First-principles data

Formula  Space group  System  Functional  Remark  Result
ordered Mg$_{0.25}$Cd$_{0.5}$Hg$_{0.25}$O  Cmmm  -  r2SCAN  doubtful: the cell and its end members may not have kept one structure  mixing enthalpy with respect to Cmmm MgCd$_3$O$_4$ and Cmmm MgHg$_3$O$_4$ -7.136 meV per atom
NiPtAl2  P4/mmm  +0.8% uniaxial strain along [001]  GAM  -  cell volume per atom 13.5 Å³/atom
CaBi$_2$S$_2$O$_2$  Cm  -  DD-r2SCANH  -  theoretical band gap E$_g$ 2.10 eV
Br2ILi  P63/mmc, hexagonal  uniaxially strained by +1% along [1-100]  MACE-MPA-0 (machine-learned potential)  -  ΔE vs. the undeformed cell 0.168 meV per atom; stress along the uniaxial loading direction (positive for tension) 0.172 GPa